At the transition-state theory on rev-vdW-DF2//r2SCAN+rVV10 level, the reaction O-HfCl3* + iPrOH → O-HfCl2(OiPr)* + HCl (co-reactant's ligand exchange; following O-H* + HfCl4 → O-HfCl3* + HCl; the grafted Hf is bonded to one O and one OH of the surface) on low-cristobalite SiO2(101) with 4.9 single silanol groups per square nanometre (1.63 nm² cell) (remark: r2SCAN+rVV10 missed its lab check on barriers; the products lie above the transition state) shows a log10 of the rate constant in s⁻¹ from the adsorbed state at 400 °C of 7.2.

According to transition-state theory on HSE06-D3(BJ)//r2SCAN+rVV10, the reaction SiH3(g) + H* → SiH4(g) (abstraction by a radical) at a surface Si atom at a step's edge on H-terminated Si(001)-(2×1) stepped surface whose SB step edges are not rebonded (4.73 nm² cell) (remark: r2SCAN+rVV10 missed its lab check on barriers; a barrierless path may exist; the surface has already gained unpaired spins) has a log10 of the rate constant in s⁻¹ from the adsorbed state at 400 °C of 12.1.

At the transition-state theory on r2SCAN+rVV10 level, the etch step (*Ge)GeI3 → *GeI + GeI2(g) (GeI2 leaving) on hydrogen-terminated germanium (111) with one Ge-H bond per top-layer atom (1.25 nm² cell) (remark: this method missed its lab check on barriers) shows a log₁₀ k at 25 °C (barrier crossing, k in s⁻¹) of -2.8, a log₁₀ k at 250 °C (barrier crossing, k in s⁻¹) of 3.9 and a log₁₀ k at 600 °C (barrier crossing, k in s⁻¹) of 7.4.

According to transition-state theory on rev-vdW-DF2//r2SCAN+rVV10, the reaction CH3* + H* → CH4(g) (recombinative desorption) at an atom of a step's edge and the lower terrace's nearest (C-CH3 and Si-H) on stepped 4H-SiC(0001) surface with bilayer steps, H-terminated except at the reaction site (2.62 nm² cell) (remark: r2SCAN+rVV10 missed its lab check on barriers; a state with two lone dangling bonds may have a lower, spin-polarized form) has a log10 k (k in s⁻¹) at 1100 °C of 4.1, a log10 k (k in s⁻¹) at 1350 °C of 5.9 and a log10 k (k in s⁻¹) at 1600 °C of 7.3.